Simulation summary

Compound	Symmetry	System	Theory	Result
Cd2ZnSeTe2	P3m1, No. 156	-	GGA-PBE	lowest optical-branch frequency at the BZ center (negative for an imaginary mode) 28.04 cm⁻¹
MgZnO2	P3m1, No. 156	(0001)-plane biaxial strain: +2%	GGA-PBEsol	lowest optical-branch frequency at the BZ center (negative for an imaginary mode) 138.0 cm⁻¹; ε∞ (isotropic average) 3.863; orientationally averaged refractive index in the long-wavelength limit 1.965
TaMnPtAl	F-43m, No. 216	-	SevenNet-0 (machine-learned potential)	lowest optical-branch frequency at the BZ center (negative for an imaginary mode) 111.3 cm⁻¹
Li2O	Fm-3m	-	GGA-PBE	lowest optical-branch frequency at the BZ center (negative for an imaginary mode) 421.4 cm⁻¹
TaN	P63/mmc	-1.5% biaxial strain in the (0001) plane	GGA-PBEsol	lowest optical-branch frequency at the BZ center (negative for an imaginary mode) 153.1 cm⁻¹
Y2ScInN4	R3m, No. 160	-	PET-OMat-S (machine-learned potential)	lowest optical-branch frequency at the BZ center (negative for an imaginary mode) 85.68 cm⁻¹
rock-salt SrTe	Fm-3m, No. 225	(001)-plane biaxial strain: -1.6%	MACE-MPA-0 (machine-learned potential)	lowest optical-branch frequency at the BZ center (negative for an imaginary mode) 103.6 cm⁻¹
Hg3S2Se	P3m1	-	Stillinger-Weber (force field)	lowest optical-branch frequency at the BZ center (negative for an imaginary mode) 42.11 cm⁻¹